bare (110)-oriented molybdenum surface, surface Mo atom (bonded to 10 Mo, and to 2 C and Mo of the adsorbate; 0.1 Å above the adsorbate-free surface's top heavy atom) beside the adsorbed product of the step Mo(CO)6 → Mo(CO)5* + CO*, surface coverage 0.89 nm⁻² by r2SCAN on r2SCAN+rVV10 geometries (remark: the product may have lower forms) → Mo Bader charge (ground state) 0.51 e, Bader atomic charge q(Mo) in the core-hole final state, hole charge counted 0.02 e